Simulation summary

r2SCAN meta-GGA run on Sc₄Rh₂Pd₃ intermetallic (space group No. 164) (remark: metallic, and in good metals electrons carry most of the heat) finished: Pugh's ductility index (B/G) = 4.33, longitudinal sound velocity v_L = 4.75 km/s, sound velocity v_T (shear mode) = 1.99 km/s, average speed of sound = 2.26 km/s, T_D = 262 K, minimum phonon thermal conductivity = 0.74 W/mK
r2SCAN meta-GGA run on Ti3MoIr (space group Cmcm) (remark: metallic, and in good metals electrons carry most of the heat) finished: Pugh's ductility index (B/G) = 2.06, longitudinal sound velocity v_L = 5.67 km/s, sound velocity v_T (shear mode) = 3.08 km/s, average speed of sound = 3.43 km/s, T_D = 409 K, minimum phonon thermal conductivity = 1.1 W/mK
r2SCAN+U run on chromium vanadium oxide CrV₂O₆ (space group No. 2) finished: Pugh's ductility index (B/G) = 1.92, longitudinal sound velocity v_L = 6.20 km/s, sound velocity v_T (shear mode) = 3.43 km/s, average speed of sound = 3.83 km/s, T_D = 487 K, minimum phonon thermal conductivity = 1.3 W/mK
r2SCAN meta-GGA run on BaTaF7 (space group Pa-3) finished: Pugh's ductility index (B/G) = 2.02, longitudinal sound velocity v_L = 3.76 km/s, sound velocity v_T (shear mode) = 2.05 km/s, average speed of sound = 2.29 km/s, T_D = 286 K, minimum phonon thermal conductivity = 0.77 W/mK
r2SCAN meta-GGA run on MoIn4 (space group Im-3m) (remark: metallic, and in good metals electrons carry most of the heat) finished: Pugh's ductility index (B/G) = 1.48, longitudinal sound velocity v_L = 4.54 km/s, sound velocity v_T (shear mode) = 2.71 km/s, average speed of sound = 3.00 km/s, T_D = 302 K, minimum phonon thermal conductivity = 0.64 W/mK
r2SCAN meta-GGA run on Lu₆Si₄O₁₇ (space group No. 13) finished: Pugh's ductility index (B/G) = 2.09, longitudinal sound velocity v_L = 5.59 km/s, sound velocity v_T (shear mode) = 3.02 km/s, average speed of sound = 3.37 km/s, T_D = 430 K, minimum phonon thermal conductivity = 1.2 W/mK
r2SCAN+U run on lutetium molybdenum oxide LuMoO₄ (space group No. 15) finished: Pugh's ductility index (B/G) = 2.20, longitudinal sound velocity v_L = 5.97 km/s, sound velocity v_T (shear mode) = 3.18 km/s, average speed of sound = 3.55 km/s, T_D = 465 K, minimum phonon thermal conductivity = 1.3 W/mK
r2SCAN+U run on aluminum chromium oxide Al₃CrO₆ (space group No. 146) finished: Pugh's ductility index (B/G) = 1.64, longitudinal sound velocity v_L = 10.2 km/s, sound velocity v_T (shear mode) = 5.94 km/s, average speed of sound = 6.59 km/s, T_D = 950 K, minimum phonon thermal conductivity = 2.9 W/mK
r2SCAN meta-GGA run on strontium nickel boride Sr₂Ni₅B₄ (space group No. 12) (remark: metallic, and in good metals electrons carry most of the heat) finished: Pugh's ductility index (B/G) = 1.91, longitudinal sound velocity v_L = 5.93 km/s, sound velocity v_T (shear mode) = 3.29 km/s, average speed of sound = 3.67 km/s, T_D = 468 K, minimum phonon thermal conductivity = 1.3 W/mK
r2SCAN meta-GGA run on Sr3ErRhO6 (space group R-3c) finished: Pugh's ductility index (B/G) = 1.80, longitudinal sound velocity v_L = 5.57 km/s, sound velocity v_T (shear mode) = 3.15 km/s, average speed of sound = 3.50 km/s, T_D = 432 K, minimum phonon thermal conductivity = 1.1 W/mK
r2SCAN meta-GGA run on Y₂PdZn₄Ga₃ intermetallic (space group No. 115) (remark: metallic, and in good metals electrons carry most of the heat) finished: Pugh's ductility index (B/G) = 2.62, longitudinal sound velocity v_L = 4.49 km/s, sound velocity v_T (shear mode) = 2.26 km/s, average speed of sound = 2.53 km/s, T_D = 288 K, minimum phonon thermal conductivity = 0.73 W/mK
r2SCAN+rVV10 run on La8As4P3S (space group R-3m) (remark: metallic, and in good metals electrons carry most of the heat) finished: Pugh's ductility index (B/G) = 1.64, longitudinal sound velocity v_L = 4.95 km/s, sound velocity v_T (shear mode) = 2.87 km/s, average speed of sound = 3.19 km/s, T_D = 312 K, minimum phonon thermal conductivity = 0.64 W/mK